{"formula": "WMoCo2Al4", "sg": "#25", "case": "-0.5% biaxial strain in the (001) plane", "xc": "PBE", "remark": "not the ground state", "mean atomic volume [Å3/atom]": 13.9}
{"formula": "Cr3Si-type Nb3Sb", "case": "-3.6% biaxial strain in the (001) plane", "xc": "AM05", "ΔE vs. the undeformed cell [meV/atom]": 64.39, "half-trace of the in-plane stress tensor (compression negative) [GPa]": -16.72}
{"formula": "tetragonal chalcocite (Cu2S)", "case": "+0.5% uniaxial strain along [110]", "xc": "r2SCAN", "CBM effective mass [m_0]": 0.28}
{"formula": "Bi2ScSbSe2Te4", "case": "two-dimensional structure, +3% biaxial strain in its plane", "xc": "PBE", "mean NN distance [angstrom]": 2.932, "vertical distance between the top and bottom atoms [angstrom]": 7.028, "shortest Sb–neighbor distance in the first coordination shell [angstrom]": 2.924, "maximum distance from Sb to its first-shell neighbors [angstrom]": 3.341}
{"formula": "CdGe2SnTe5", "sg": "#156", "case": "on the lattice of CuGe2SnTe5", "xc": "rev-vdW-DF2", "mean NN distance [angstrom]": 2.898, "Cd-site bond length averaged over the 6 nearest neighbours [angstrom]": 2.946}
{"formula": "AgAlTe2", "sg": "I-42d", "case": "+1.6% biaxial strain in the (001) plane", "xc": "PBE", "CBM effective mass [m_0]": 0.10}
{"formula": "BaPbSn2O6", "sg": "#38", "case": "+2% biaxial strain in the (001) plane", "xc": "HSE06@PBE", "computed band gap [eV]": 1.85}
{"formula": "Ge5S2Se3", "sg": "R-3m", "xc": "PBE", "crystallographic density Dx [g/cm^3]": 5.101, "mean NN distance [angstrom]": 2.779, "lattice constant a [angstrom]": 3.940, "c [angstrom]": 48.25, "Ge-site bond length averaged over the 6 nearest neighbours [angstrom]": 2.786}
{"formula": "NbAl", "sg": "#65", "xc": "PBEsol", "density of electronic states g(E) within roughly 0.2 eV on either side of the Fermi level [states/eV per atom]": 0.464}
{"formula": "TaCrC2", "sg": "R-3m", "xc": "PBEsol", "lowest ω_opt(Γ) (< 0 if imaginary) [cm⁻¹]": 153.9}
{"formula": "HfTe2", "case": "two-dimensional structure, on the lattice of VTe2", "xc": "PBEsol", "mean NN distance [angstrom]": 2.824, "vertical distance between the top and bottom atoms [angstrom]": 3.945, "Hf-site bond length averaged over the 6 nearest neighbours [angstrom]": 2.824}
{"formula": "Cu2InGaS4", "sg": "#82", "case": "-1% biaxial strain in the (001) plane", "xc": "MACE-MPA-0+D3(BJ) (machine-learned potential)", "ΔE vs. the undeformed cell [meV/atom]": 0.873, "half-trace of the in-plane stress tensor (compression negative) [GPa]": -0.710}